First-principles data

| Compound | Space group | Theory | Enthalpy of formation [eV atom⁻¹] |
|---|---|---|---|
| TiTcI2Cl6 | Cmmm | r2SCAN+rVV10 | -1.16 |
| Cd4Mg3TeS6 | R3 | r2SCAN+rVV10 | -1.09 |